Simulation summary

[HSE] Mn4FePtNi4 [No. 99], biaxial ε∥ = +1.6%, (001) plane: volume = 13.4 Å³/atom
[PET-OMat-S (machine-learned potential)] ordered Mg0.2Hg0.8S0.2Se0.8 [No. 160]: volume = 29.2 Å³/atom
[r²SCAN] Ni5Co2Sn [No. 139], pressurized to 5 GPa: volume = 11.4 Å³/atom
[GGA-PBEsol] CrTi2NbN4 [No. 119]: volume = 9.5 Å³/atom
[r²SCAN] Ta4SnC2Se [P-6m2]: volume = 15.3 Å³/atom
[PET-OMat-S (machine-learned potential)] NiCu6 [No. 166]: volume = 11.7 Å³/atom
[HSEsol] SrCaPd2Al4Si2 [C2]: volume = 18.6 Å³/atom
[r²SCAN] Ga2BPAs2 [Imm2]: volume = 18.6 Å³/atom
[PET-MAD-S 1.6+D3(BJ) (machine-learned potential)] Cd6S2SeTe3 [P3m1], -1.6% biaxial strain in the (10-10) plane: volume = 29.7 Å³/atom
[r²SCAN] Cs2MnFeC6N6 [Fm-3m]: volume = 18.0 Å³/atom
[GGA-PBEsol] Fe3Co3Pt2Ni2 [No. 6]: volume = 11.8 Å³/atom
[r2SCAN+rVV10] Mo2As3 [No. 12]: volume = 17.2 Å³/atom